non-crystalline Al2SiO5, reaction Al-O + HF → Al-F + H-O of one molecule with one Al-O bond, at one 1.72 Å bond picked for a low transition state, with the attacked Al bonded to 4 O, and the leaving O to 1 Si and 1 Al at an angle of 121° to the bond, in the product | r2SCAN+rVV10 (remark: a learned potential made the glass; other bonds change too; the attacked bond doesn't fully break) | Al–O distance for the scissile bond (attacked to departing atom): 1.88 Å | distance from the molecule-derived F to the attacked Al site: 1.84 Å | distance between the F of the molecule and the transferred H: 2.58 Å | distance between the leaving-group oxygen and the transferring hydrogen: 1.03 Å
amorphous Al2O3, reaction Al-O + H2S → Al-SH + H-O of one molecule with one Al-O bond, at one 1.88 Å bond picked for a low transition state and for a low product, with the attacked Al bonded to 5 O, and the leaving O to 3 Al at angles of 94° and 131° to the bond, with the molecule beside it, before it reacts | r2SCAN+rVV10 (remark: a learned potential made the glass; other bonds change too) | Al–O distance for the scissile bond (attacked to departing atom): 1.90 Å | distance from the molecule-derived S to the attacked Al site: 2.81 Å | distance between the S of the molecule and the transferred H: 1.33 Å | distance between the leaving-group oxygen and the transferring hydrogen: 2.41 Å